DFT results

* BiFeNb (F-43m), on the lattice of NbFeSb: WC net magnetic moment 0.00 μB/atom
* AlC2GaMn6 (P4/mmm): WC net magnetic moment 0.85 μB/atom
* Fe2Pt2PdNi (Cm), +3.6% uniaxial strain along [100]: PBE net magnetic moment 1.26 μB/atom
* AgMnO8W2 (C2/c): PBE+U net magnetic moment 0.33 μB/atom
* Co7O9Sr (P4/mmm): PBE+U net magnetic moment 0.88 μB/atom
* La4Ni3Sn8 (Pmm2): PBE net magnetic moment 0.00 μB/atom
* W3VS7Se (P3m1), +1.2% biaxial strain in the (0001) plane: PBE+D3(BJ) net magnetic moment 0.06 μB/atom
* Fe5Ni2 (C2/m), +1.2% biaxial strain in the (001) plane: PBE net magnetic moment 2.03 μB/atom
* Ga4Mn (Im-3m), +1.2% biaxial strain in the (001) plane: r²SCAN net magnetic moment 0.00 μB/atom
* Na2IrO3 (C2/m), -4.5% biaxial strain in the (001) plane: PBE net magnetic moment 0.17 μB/atom
* NiO3Zn2 (P-3m1), -3% biaxial strain in the (0001) plane, other dimensions held: r²SCAN+rVV10 net magnetic moment 0.00 μB/atom
* PtTe4V (P2/m), -1% biaxial strain in the (001) plane: LDA net magnetic moment 0.26 μB/atom